Formula & Space group & Case & Theory & Lattice thermal conductivity in its best direction at 900 K by the Boltzmann equation in r2SCAN [W/(m K)] & Mean lattice thermal conductivity with one isotope of each element at 900 K by the Boltzmann equation in r2SCAN [W/(m K)] & Share of the heat-carrying phonons' scattering that is by four-phonon collisions at 900 K by the Boltzmann equation in r2SCAN [%] & Free path beyond which half of the heat is carried at 900 K by the Boltzmann equation in r2SCAN [nm] & Lattice thermal conductivity along a at 900 K by the Boltzmann equation in r2SCAN [W/(m K)] & Lattice thermal conductivity along b at 900 K by the Boltzmann equation in r2SCAN [W/(m K)] \\
\hline
alpha-Al2O3 & R-3c & temperature: 900 & r2SCAN & 10.80 & 10.41 & 10.5 & 9.1 & 10.21 & 10.21 \\